First-principles data

N substituting for O in CuAuO2 (space group P63/mmc) (1 in 16) was studied in r2SCAN+rVV10, where its electronic density of states near the Fermi level (within about 0.4 eV) equals 0.381 states/eV per atom, its spin polarisation near the Fermi level equals -3.04 %, its total magnetization of the cell equals 11.9 μ_B and its largest atomic spin magnetic moment equals 0.907 μ_B.

Within r2SCAN+rVV10, Va_Mn^0 (13-fold site) in hexagonal Mn6BGe2 (space group P-62m) (27-atom cell) is found to have an electronic density of states near the Fermi level (within about 0.4 eV) of 0.525 states/eV per atom, a spin polarisation near the Fermi level of -42.47 %, a total magnetization of the cell of 53.7 μ_B and a largest atomic spin magnetic moment of 3.472 μ_B.

A neutral Nb vacancy (17-fold site) in Nb5BGe3 (space group P63/mcm) (36-atom cell) was studied in r2SCAN+SOC, where its electronic density of states near the Fermi level (within about 0.4 eV) equals 0.439 states/eV per atom.

Within LDA, Nb2Pd (space group Fmmm) is found to have an electronic density of states near the Fermi level (within about 0.4 eV) of 0.766 states/eV per atom.

Within AM05, Pd substituting for Ag (site 3 of 4) in Ba3Ag8 (space group Immm) (12.5% Pd) is found to have an electronic density of states near the Fermi level (within about 0.4 eV) of 0.379 states/eV per atom.

Within MS2, orthorhombic Ca2Ir3NiGe4 (space group C222) is found to have an electronic density of states near the Fermi level (within about 0.4 eV) of 0.540 states/eV per atom.

Va_Zr^0 in tetragonal ScZrRuAg (space group P4mm) (32-atom cell) was studied in r2SCAN, where its electronic density of states near the Fermi level (within about 0.4 eV) equals 0.633 states/eV per atom.

Nb substituting for Ta in D022 TaPd3 (space group I4/mmm) (1 in 9) was studied in PBEsol, where its electronic density of states near the Fermi level (within about 0.4 eV) equals 0.403 states/eV per atom.

Within rev-vdW-DF2, orthorhombic Ti5NbNi6Ag3 (space group Cmmm) (middle pair) is found to have an electronic density of states near the Fermi level (within about 0.4 eV) of 0.856 states/eV per atom.

Within rVV10, Hf_i^0 in trigonal Hf2Zr2TaSe10 (space group P-3m1) (45-atom cell) is found to have an electronic density of states near the Fermi level (within about 0.4 eV) of 0.373 states/eV per atom.

Within HSE06, Sn substituting for Ga in BaRh2GaAs (space group I4mm) (1 in 5) is found to have an electronic density of states near the Fermi level (within about 0.4 eV) of 0.250 states/eV per atom.

rhombohedral CaCuF6 (space group R-3) was studied in r2SCAN+D3(BJ), where its electronic density of states near the Fermi level (within about 0.4 eV) equals 0.348 states/eV per atom, its spin polarisation near the Fermi level equals 98.81 % and its largest atomic spin magnetic moment equals 0.658 μ_B.

Within rev-vdW-DF2, Pt substituting for Pd in Cs2PbPdCl6 (space group Fm-3m) (1 in 4) is found to have an electronic density of states near the Fermi level (within about 0.4 eV) of 0.368 states/eV per atom.

Mg2Au4AgAl (space group R-3m) was studied in LDA, where its electronic density of states near the Fermi level (within about 0.4 eV) equals 0.264 states/eV per atom.

hexagonal Sc3Co2Al4 (space group P-6) was studied in AM05, where its electronic density of states near the Fermi level (within about 0.4 eV) equals 0.619 states/eV per atom, its spin polarisation near the Fermi level equals -7.62 % and its largest atomic spin magnetic moment equals 0.445 μ_B.

Va_Co^0 in tetragonal MgCoB (space group P4/nmm) (24-atom cell) was studied in HSE12s, where its electronic density of states near the Fermi level (within about 0.4 eV) equals 0.214 states/eV per atom.

Va_Te^0 (site 2 of 2) in monoclinic Hf3PtS4Te4 (space group P2/m) (24-atom cell) was studied in r2SCAN+D3(BJ), where its electronic density of states near the Fermi level (within about 0.4 eV) equals 0.349 states/eV per atom.

Within HISS, Va_La^0 in tetragonal LaCu4AsP2 (space group P4/nmm) (32-atom cell) is found to have an electronic density of states near the Fermi level (within about 0.4 eV) of 0.206 states/eV per atom.

Sc substituting for As in Ag3AsO4 (space group P-43n) (1 in 4) was studied in HISS, where its electronic density of states near the Fermi level (within about 0.4 eV) equals 0.331 states/eV per atom.

rhombohedral BaRhPt2Ga4 (space group R-3m) was studied in HSE06, where its electronic density of states near the Fermi level (within about 0.4 eV) equals 0.343 states/eV per atom.

Within HSE06, a neutral Ag vacancy (next to 5 Ag, 2 Al and 5 Cu) in Ag5Cu6Al (space group Cm) (36-atom cell) is found to have an electronic density of states near the Fermi level (within about 0.4 eV) of 0.222 states/eV per atom.

Va_Sr^0 in orthorhombic SrTcO3 (space group Imma) (30-atom cell) was studied in r2SCAN, where its electronic density of states near the Fermi level (within about 0.4 eV) equals 0.605 states/eV per atom.

Sn_i^0 in rhombohedral ordered Sn0.125Ge0.75Si0.125 (space group R3m) (32-atom cell) was studied in r2SCAN, where its electronic density of states near the Fermi level (within about 0.4 eV) equals 0.127 states/eV per atom.

Within PBEsol, Va_Ta^0 in orthorhombic Hf3TaN4 (space group Pmm2) (32-atom cell) is found to have an electronic density of states near the Fermi level (within about 0.4 eV) of 0.275 states/eV per atom.